Simulation summary

## aqueous Si-C bond scission in Si(OH)3-CH3 (low-k OSG cluster model) by 2 HF, microsolvated by 3 additional H2O, c(preassociated etchant) = 1 mol/L, associative path
B3LYP-D4/C-PCM results
remark: this method missed its lab check
Gibbs energy rise at 25 °C (between the two points that set ωB97M-V's barrier): 181.4 kJ/mol

## aqueous cleavage of the Si-Si bond of Si(OSiH3)2(SiH3)-SiH3 (a cluster model of silicon under its native oxide) by HF, 3 additional explicit H₂O, etchant at 1 mol L⁻¹, associative reaction path
B3LYP-D4/C-PCM results
remark: this method missed its lab check
Gibbs energy rise at 25 °C (between the two points that set ωB97M-V's barrier): 105.9 kJ/mol

## HF2⁻-induced Si–Si cleavage of Si(SiH3)2(OH)-SiH3 in water (cluster model for Si), 3 additional explicit H₂O, etchant at 1 mol L⁻¹, associative reaction path
B3LYP-D4/C-PCM results
remark: this method missed its lab check; rough, as its top isn't a saddle
Gibbs energy rise at 25 °C (between the two points that set ωB97M-V's barrier): 95.4 kJ/mol

## H3PO4-mediated splitting of the Y–O bond in the Y(OH)2(H2O)-OSi(OH)3 cluster model of yttrium silicate in aqueous media, microsolvated by 3 extra waters, 1 mol/L etchant, metal binds the entering ligand first
B3LYP-D4/C-PCM results
remark: this method missed its lab check; rough, as its top isn't a saddle; the metal has fewer neighbors than in many solids, so may react far more easily than its film; the metal may hold too few waters; ωB97M-V's barriers on metals are below measured ones; forms with a further bridge, which can be much lower, were left out
Gibbs energy rise at 25 °C (between the two points that set ωB97M-V's barrier): 27.1 kJ/mol

## aqueous cleavage of the Ge-F bond of [GeF5-F]²⁻ by acid hydrolysis with H3O⁺, explicit solvation by 3 extra waters, 1 molar etchant, dissociative channel
B3LYP-D4/C-PCM results
remark: this method missed its lab check
Gibbs energy rise at 25 °C (between the two points that set ωB97M-V's barrier): 67.4 kJ/mol

## the aqueous cleavage of the Si-N bond of Si(NH2)3-NHSiH3 (a cluster model of silicon nitride) by water (helped by ethylenediamine), 3 further explicit waters, etchant at 1 mol/L, associative path
B3LYP-D4/C-PCM results
remark: this method missed its lab check; probably overstates the barrier, as another protonated group would leave first; ωB97M-V's Si-N barriers are far below those from measured etch rates
Gibbs energy rise at 25 °C (between the two points that set ωB97M-V's barrier): 53.0 kJ/mol

## hydrolytic Si–N scission by liquid H2O in a Si(NH2)2(OH)-NH2 cluster representing silicon nitride, model with 3 extra explicit waters, reacting associatively in pure water
B3LYP-D4/C-PCM results
remark: this method missed its lab check; ωB97M-V's Si-N barriers are far below those from measured etch rates
Gibbs energy rise at 25 °C (between the two points that set ωB97M-V's barrier): 61.4 kJ/mol

## Ge-Si bond breaking by OH⁻(aq) in SiGe modeled as a GeH(SiH3)2-SiH3 cluster, direct mechanism with no adduct intermediate, 3 additional explicit waters, etchant concentration 1 mol/L
B3LYP-D4/C-PCM results
remark: this method missed its lab check; ωB97M-V's barriers for Ge and SiGe are far above those from measured etch rates
Gibbs energy rise at 25 °C (between the two points that set ωB97M-V's barrier): 127.8 kJ/mol

## HF-induced Si–O bond scission in Si(CH3)2(OH)–OSi(OH)3 (low-k OSG cluster model) in water, 3 additional explicit H₂O, etchant at 1 mol L⁻¹, associative reaction path
B3LYP-D4/C-PCM results
remark: this method missed its lab check
Gibbs energy rise at 25 °C (between the two points that set ωB97M-V's barrier): 83.4 kJ/mol

## reaction of H3O⁺(aq) with the GeO2 model cluster Ge(OH)3-OGe(OH)3 that hydrolyzes the Ge–O bond, 3 additional explicit H₂O, etchant at 1 mol L⁻¹, associative reaction path
B3LYP-D4/C-PCM results
remark: this method missed its lab check; probably too high, as the hydronium must stay beside the bond
Gibbs energy rise at 25 °C (between the two points that set ωB97M-V's barrier): 51.5 kJ/mol

## aqueous Ge(OH)3-H + H2O reaction (Ge-H cleavage), model with 3 extra explicit waters, reacting associatively in pure water
B3LYP-D4/C-PCM results
remark: this method missed its lab check; ωB97M-V's barriers for Ge and SiGe are far above those from measured etch rates
Gibbs energy rise at 25 °C (between the two points that set ωB97M-V's barrier): 147.2 kJ/mol

## aqueous cleavage of the Si-C bond of Si(OH)3-CH=CH2 (a cluster model of a low-k film, as made or after a plasma) by F⁻, 3 additional explicit H₂O, etchant at 1 mol L⁻¹, associative reaction path
B3LYP-D4/C-PCM results
remark: this method missed its lab check
Gibbs energy rise at 25 °C (between the two points that set ωB97M-V's barrier): 164.6 kJ/mol

## the aqueous oxidation of the Ge-Si bond of GeH(SiH3)(OH)-SiH3 (a cluster model of SiGe) by H2O2, 3 further explicit waters, etchant at 1 mol/L, multistep oxidation
B3LYP-D4/C-PCM results
remark: this method missed its lab check; ωB97M-V's barriers for Ge and SiGe are far above those from measured etch rates
Gibbs energy rise at 25 °C (between the two points that set ωB97M-V's barrier): 86.0 kJ/mol

## Si-N bond scission by aqueous HF in Si(NHSiH3)2(NH2)-NH2 (a model cluster for Si3N4), 3 additional explicit H₂O, etchant at 1 mol L⁻¹, associative reaction path
B3LYP-D4/C-PCM results
remark: this method missed its lab check; ωB97M-V's Si-N barriers are far below those from measured etch rates
Gibbs energy rise at 25 °C (between the two points that set ωB97M-V's barrier): 15.2 kJ/mol

## HF-facilitated water attack on cluster-modeled SiO2 (Si(OSiH3)2(OH)-OSiH3) with Si-O bond rupture in an aqueous medium, 3 additional explicit H₂O, etchant at 1 mol L⁻¹, associative reaction path
B3LYP-D4/C-PCM results
remark: this method missed its lab check
Gibbs energy rise at 25 °C (between the two points that set ωB97M-V's barrier): 92.0 kJ/mol

## aqueous cleavage of the Si-O bond of Si(OPO(OH)2)(OSiH3)2-OSiH3 (a cluster model of SiO2) by HF with H3O⁺, microsolvated by 3 additional H2O, c(preassociated etchant) = 1 mol/L, associative path
B3LYP-D4/C-PCM results
remark: this method missed its lab check
Gibbs energy rise at 25 °C (between the two points that set ωB97M-V's barrier): 41.8 kJ/mol